Task: estimate the ωB97M-V//ωB97X-D3(BJ) result for gaseous HfBr3⁺ (cation of: hafnium tribromide).
Answer: ground-state spin multiplicity 1

Q: What does CCSD(T)//ωB97X-D3(BJ) give for the gas-phase ion-pair formation e⁻ + PtMe3(OH) → PtMe3⁺ + OH⁻ + e⁻ (remark: not checked against measurements)?
A: The thermochemical threshold energy at 0 K is 7.91 eV.

Task: estimate the unimolecular rate theory on r2SCAN-D4//PBE0-D3(BJ) result for gaseous Al(dmap)Cl2 (10 Pa in 100 Pa of N2, dmap: 1-dimethylamino-2-propoxide) (remark: the same calculation in ωB97M-V missed its lab check on main-group rates).
Answer: log10 of the total one-step unimolecular decomposition rate in s⁻¹ (100 °C) -19.8, log10 of the total one-step unimolecular decomposition rate in s⁻¹ (200 °C) -11.6, log10 of the total one-step unimolecular decomposition rate in s⁻¹ (300 °C) -6.1, log10 of the total one-step unimolecular decomposition rate in s⁻¹ (400 °C) -2.3 and temperature at which the total one-step unimolecular decomposition rate reaches 0.01 s⁻¹ 410 °C

Q: What does ωB97M-V/SMD//B3LYP-D4 give for neutral Si–N hydrolysis of Si(OH)₃-N(SiH₃)₂ (Si3N4 cluster model) in water (direct mechanism in pure water, no adduct, 3 extra explicit H2O, alternative to the lowest-energy path found) (remark: this method missed its lab check; ωB97M-V's Si-N barriers are far below those from measured etch rates)?
A: The Gibbs energy barrier at 25 °C (largest rise from the reactants or any minimum reached first) is 110.6 kJ/mol.

Q: What does scalar-relativistic r2SCAN give for an isolated pair of neutral Mo and W atoms (lowest electronic state found, spin-unrestricted) (remark: spin-contaminated, so the true ground state's may differ)?
A: The net number of unpaired spins (1.4 Å apart) is 0.00 and the net number of unpaired spins (2 Å apart) is 0.00.

Task: estimate the r2SCAN ΔSCF on r2SCAN+rVV10 geometries result for a C atom (in C4H8O; bonded to H, O and C, and to Si of the surface) of reacted butanal (inserted into a surface Si-Si bond) on 2×1-reconstructed Si(100) slab with both atoms of every dimer singly Cl-terminated (at a coverage of 0.85/nm²) (remark: other products may be lower).
Answer: core-level C 1s binding energy (from the vacuum level of the adsorbate-free surface, calibrated to one measured line) 290.82 eV

Task: estimate the r²SCAN result for an O atom (bonded to 4 In; 4.00 Å from the defect) at interstitial H (charge +1; as a hydroxyl; nearest metals In at 2.6 Å, In at 2.6 Å, Ga at 2.8 Å, In at 2.8 Å and In at 3.2 Å) in amorphous In-Ga oxide (In:Ga = 3:1) (remark: not checked against measurements; a learned potential made the glass; includes a lasting rearrangement of the glass; without the cell's charged background, about 0.2 eV higher per unit of positive charge; with the core hole its sign may differ).
Answer: initial-state O 1s binding-energy shift (relative to its element's mean in the defect-free film) -0.02 eV and initial-state O 1s binding-energy shift (relative to the same atom without the defect) 0.07 eV

Task: estimate the LDA + Kubo-Greenwood on PBEsol geometries result for random substitution of titanium by silicon in TiSi₂ (Cmcm) (36% of Ti sites, equivalent to 12.1 per 100 total lattice sites, no thermal vibrations, isotropic average) (remark: not checked against measurements; the lattice partly rebuilt itself on relaxing; not fully relaxed).
Answer: residual resistivity 144 μΩ cm and residual resistivity per defect concentration 12 μΩ cm per % of sites

Task: estimate the r²SCAN result for W-site S at the energy barrier top for 1/2[1-11] shear on (110) in W (Im-3m) (remark: not checked against measurements; a lower structure may be missing).
Answer: segregation energy (on the site nearest the fault plane, negative if bound) -1.407 eV and change in the fault energy per 1% of sites (estimated for a dilute random solution) -75.3 mJ/m²

Task: estimate the HSE06 result for an O-site vacancy (V_O) in beta-Ga₂O₃ (C2/m) (O site in a shell of 3 Ga, mean radius 1.87 Å, charge states +1 and 0 with net moments of 1 μB and 0 μB respectively, the +1 state being metastable) (remark: one charge is never the lowest (negative U); such barriers missed their lab check, and real ones can be far lower).
Answer: classical capture barrier from the configuration-coordinate curves (electron capture at charge +1) 0.13 eV and Marcus capture barrier (electron capture at charge +1) 0.15 eV

Q: What does transition-state theory on rev-vdW-DF2//r2SCAN+rVV10 give for butyltrihydroxysilane adsorbed on pristine TiN(100) (1.16 nm² supercell, gas pressure 10 Pa) (remark: not checked against measurements)?
A: The log10 of the equilibrium fractional coverage by the intact molecule, ignoring reactions (250 °C) is -1.3.

Task: estimate the ωB97M-V//ωB97X-D3(BJ) result for the gas-phase reaction CFBr⁻ → CF⁻ + Br (remark: not checked against measurements).
Answer: dissociation energy at 0 K 3.46 eV

Q: What does r2SCAN on PBEsol geometries give for substitutional W on the Mo site at the 1/2⟨111⟩ 71° mixed dislocation in Mo (Im-3m) (b = 1/2⟨111⟩, ξ ∥ ⟨111⟩, (110) glide plane, defect repeated periodically every 8.1 Å along the line) (remark: this method missed its lab check in other metals; only the best place tried, as it's hardly bound or is repelled)?
A: The binding energy to the dislocation (positive if they attract) is -0.02 eV.

Q: What does r2SCAN+rVV10 give for WF6 adsorbed on bare α-Al2O3(0001) (coverage 0.73 per nm², intact) (remark: partly dissociated, with a bond stretched by over 18%; at best metastable, as a reacted form is lower in r2SCAN+rVV10; a bond of the surface opens)?
A: The net Bader charge on the adsorbate is -0.55 e and the vacuum level shift on adsorption is 0.65 eV.

Q: What does one-shot HSE06 on r2SCAN+rVV10 orbitals and geometries give for a Pbcn Hf₀.₅Zr₀.₅O₂ (100) slab in vacuum (6 cation layers) (pristine surface, alternating planes of hafnium and zirconium, indexed using lattice parameters 4.9, 5.7 and 5.2 Å) (remark: not checked against measurements; the k-mesh can miss a band edge)?
A: The electron affinity (from the bulk band edge, mean of both faces) is 2.28 eV.

Q: What does PBE0-D3(BJ)//ωB97X-D3(BJ) give for the gas-phase dissociative electron attachment e⁻ + OMCTS → C7H21O4Si4 (SMILES C[Si]1O[Si](C)(C)O[Si](C)(C)O[Si](C)(C)O1) + CH3⁻ (parent molecule: octamethylcyclotetrasiloxane) (remark: not checked against measurements)?
A: The thermochemical threshold energy at 0 K is 4.04 eV.